| Crystal | Space group | System | Functional | Work function Φ [eV] |
|---|---|---|---|---|
| MnCo2Ga3 | P4/mmm | (103) surface | r2SCAN meta-GGA | 4.7 |